Simulation summary

amorphous InGaZnO4 with a low mass density of 5.53 g cm⁻³, O atom (neighbours Ga at 1.82 Å (which has 3 O), Zn at 1.89 Å (4 O), Zn at 1.97 Å (4 O); 3.32 Å from the defect) at an O vacancy (charge +1; the missing O was bonded to 2 In and 1 Ga; nearest metals In at 2.0 Å, Ga at 2.0 Å, In at 2.7 Å, Ga at 2.9 Å and Zn at 3.3 Å) by LAK on r²SCAN geometries (remark: a learned potential made the glass; this form is never the stable one in HSE06) => s-orbital spin population in the atom's PAW sphere 0.005 electrons, p component of the local spin magnetization in the PAW sphere 0.067 electrons